Calculated properties

[HSE06-D3(BJ)//r2SCAN+rVV10] F-covered Si(001)-2×1, reaction H2(g) + F* → H* + HF(g) (exchange with a surface group; the two bonds swap partners) at a surface Si atom, periodic surface cell, 2.36 nm² (remark: not checked against measurements): activation energy from the adsorbed state = 2.05 eV, ETS relative to separated reactants = 1.98 eV, reverse activation energy from the adsorbed products = 1.53 eV, overall activation energy, largest rise from any state to a later one, with desorption included = 2.05 eV
[rev-vdW-DF2//r2SCAN+rVV10] amorphous SiO₂ with 4.1 OH/nm², reaction O-H* + MoOCl4 → O-MoCl4(OH)*, simulation cell cross-section 1.45 nm² (remark: r2SCAN+rVV10 missed its lab check on barriers; one patch of a glass that a learned potential made; the slab has a lower form): activation barrier from the adsorbed state = 0.76 eV, ETS relative to the separated reactants = -0.02 eV